First-principles data

CuFr₂F₆ (Fm-3m), neutral O at an interstitial site, 36-site supercell
functional: MS0
remark: doubtful: the cells may differ in a second way, such as a distortion that only some of them made, so their differences needn't come from the stated change
density of electronic states g(E) within roughly 0.4 eV on either side of the Fermi level: 0.274 states/eV per atom

Ru₂GdB₂ (Fddd), (0 0 1) face, d_slab = 4.9 Å
functional: PBEsol+U+SOC
net spin moment: 1.40 Bohr magnetons per atom

In3Ga2P5 (I-4m2), (100) surface, 8.0 Å film
functional: sX-LDA
VBM depth below vacuum: 5.57 eV

Sc2N (I41/amd), (001) surface, 9.5 Å film
functional: r2SCAN
workfunction: 2.81 eV

CsAsH (C2/m), (0 1 0) face, d_slab = 5.6 Å
functional: MS0
VBM depth below vacuum: 1.70 eV

In₂Ag₄Au₃ (C2/m)
functional: PET-OMat-S (machine-learned potential)
G_VRH: 19.53 GPa
Young's modulus (Voigt–Reuss–Hill average): 54.60 GPa
polycrystalline Poisson's ratio ν (Hill average): 0.397
longitudinal wave velocity of the polycrystalline aggregate: 3.055 km/s
S-wave velocity of the polycrystalline material: 1.261 km/s
Θ_D (elastic): 159.8 K

Heusler InAu₂Zr (Fm-3m), neutral H at an interstitial site, 32-atom cell, chemical potentials of the pure elements
functional: PBEsol
remark: doubtful
defect formation enthalpy ΔH_f: 0.97 eV

GaRh₂BaAs (I4mm)
functional: HSE06
density of electronic states g(E) within roughly 0.2 eV on either side of the Fermi level: 0.203 states/eV per atom

delta-Ni₂Al₃, Sc incorporated on the Al sublattice (6-fold site), 1/18 substitution
functional: rev-vdW-DF2
density of electronic states g(E) within roughly 0.4 eV on either side of the Fermi level: 0.308 states/eV per atom

RhV₇ (Im-3m), Au incorporated on the Rh sublattice, 1/4 substitution
functional: PBEsol
density of electronic states g(E) within roughly 0.4 eV on either side of the Fermi level: 1.193 states/eV per atom

lithium strontium orthosilicate (I-42m), neutral O self-interstitial, 32-site supercell
functional: r2SCAN
maximum host-atom displacement: 0.878 Å

RhMn₃N (P-4m2), Co incorporated on the Rh sublattice, 1/8 substitution
functional: r2SCAN
density of electronic states g(E) within roughly 0.4 eV on either side of the Fermi level: 0.456 states/eV per atom
spin polarization near E_F: -3.19 %
total spin magnetic moment of the cell: 1.135 μ_B
largest atomic spin magnetic moment: 3.336 μ_B

CoTi₄ (I4/m), (1 0 0) face, d_slab = 3.5 Å
functional: PBEsol
specific surface energy: 2.26 J/m²

NbZr₄CN₄ (Cm), neutral N self-interstitial, 30-site supercell
functional: BEEF-vdW
density of electronic states g(E) within roughly 0.4 eV on either side of the Fermi level: 0.323 states/eV per atom

CoVSi (P6₃mc)
functional: rVV10
density of electronic states g(E) within roughly 0.2 eV on either side of the Fermi level: 0.319 states/eV per atom

VCs₂F₄ (I4/mmm), (0 0 1) face, d_slab = 14.6 Å
functional: PBEsol
remark: not the ground state; doubtful: the k-mesh, or the interpolation on it, may be too coarse
largest atomic spin magnetic moment: 2.305 μ_B